DFT results

compound	case	functional	remark	result
hydroxylated m-HfO2(001) with 7.6 bridging OH per nm²	reaction O-H* + (O)2SiCl2* → (O)3SiCl* + HCl (later ligand exchange; following O-H* + SiCl4 → O-SiCl3* + HCl and then O-H* + O-SiCl3* → (O)2SiCl2* + HCl; the grafted Si is bonded to three O of the surface), calculated in a cell of 1.06 square nanometers	HSE06-D3(BJ)//r2SCAN+rVV10	not checked against measurements	reaction energy to the separated products 2.01 eV; ΔE_rxn,sep at the best site found 1.67 eV
As2Se3 in non-crystalline form	reaction As-Se + HCl → As-Cl + H-Se of one molecule with one As-Se bond, lowest value found among bonds of this type	r2SCAN+rVV10	this method missed its lab check on reaction energies; a learned potential made the glass	energy change on reaction, starting from the free gas and the gas-free glass (negative when favoured) -0.27 eV
amorphous Nb2O5	reaction Nb-O + H2S → Nb-SH + H-O of one molecule with one Nb-O bond, lowest found in a search over such bonds	r2SCAN on r2SCAN+rVV10 geometries	the same calculation in r2SCAN+rVV10 missed its lab check on reaction energies; a learned potential made the glass; the search is unsure in glasses with a metal; the attacked bond doesn't fully break	energy change on reaction, starting from the free gas and the gas-free glass (negative when favoured) -0.26 eV
*SiHI2 → *SiHI + *I on the Si/Ti-terminated Ti5Si3(0001) facet	-	rev-vdW-DF2	not checked against measurements; the program warned about an electronic state	reaction energy for separately adsorbed reactants and products -1.30 eV
SiH2I2* → SiH2I* + I* on Si-terminated Mo3Si(110) with 8.9 Si/nm² preadsorbed	1.35 nm² of surface per periodic cell	optB88-vdW//rev-vdW-DF2	not checked against measurements	reaction energy for separately adsorbed reactants and products -0.93 eV
reaction Cu(cyclo[CCH2CH2CHCHCH2CH2CH])(hfac)* → Cu(hfac)* + cyclo[CCH2CH2CHCHCH2CH2CH]* on Al/Cu-terminated θ-CuAl2(101)	hfac: hexafluoroacetylacetonate	RPBE//rev-vdW-DF2	this method puts whole depositions too far uphill	reaction energy for separately adsorbed reactants and products -1.01 eV
the reaction Al(CH3)3I* + Cu* → Al(CH3)2I* + Cu(CH3)* on Cu(111)	-	r2SCAN+rVV10//rev-vdW-DF2	this method puts whole depositions too far uphill; an adsorbate has partly split	reaction energy for separately adsorbed reactants and products -0.60 eV
ring opening of adsorbed cyclo[CCCHCHCCHCHCH] to CHCHCCCHCHCCH* on Rh(100)	-	r2SCAN+rVV10//rev-vdW-DF2	not checked against measurements	reaction energy for separately adsorbed reactants and products -1.11 eV
amorphous InGaZnO4	reaction In-O + NH3 → In-NH2 + H-O of one molecule with one In-O bond, at one 2.19 Å bond picked as typical, with the attacked In bonded to 6 O, and the leaving O to 4 In at angles of 108°, 112° and 139° to the bond	PBE0-D3(BJ) on r2SCAN+rVV10 geometries	the same calculation in r2SCAN+rVV10 missed its lab check on reaction energies; a learned potential made the glass; other bonds change too; the search is unsure in glasses with a metal; the attacked bond doesn't fully break	energy change on reaction, starting from the free gas and the gas-free glass (negative when favoured) 1.54 eV
amorphous SiO2 with 4.1 OH per nm²	etch step (*O)SiF3 + HCl(g) + NH3(g) → *OH + NH3(g) + SiClF3(g) (HCl breaking the last Si-O back bond, with NH3 as the proton's relay; once the site has reacted with 2 HF), at the Si that starts bonded to F at 1.56, F at 1.57, F at 1.57 and O at 1.60 Å, whose 1.60 Å bond breaks, 1.45 nm² cell	RPBE//r2SCAN+rVV10	not checked against measurements; one patch of a glass that a learned potential made; one site of one small amorphous model; the surface is metastable, as it has a lower form	overall reaction energy (isolated reactants to isolated products) -0.02 eV
otherwise clean Ge(001)-2×1	reaction SH* → S* + H* (decomposition of an adsorbed fragment; the group's H moves to a surface Ge atom that is bonded to its site, and its S atom bonds to a surface Ge atom that is two bonds from its site) at neighbouring atoms of two dimers in one row (Ge-SH and Ge-H), 2.56 nm² cell	rev-vdW-DF2//r2SCAN+rVV10	not checked against measurements	best-site reaction energy to the product, among the sites sampled -0.02 eV
the reaction SiH2I2* → SiH2I* + I* on Si-terminated NiSi2(111) precovered with 6.1 I per nm²	1.15 nm² cell	optB88-vdW//rev-vdW-DF2	not checked against measurements	reaction energy for separately adsorbed reactants and products 0.15 eV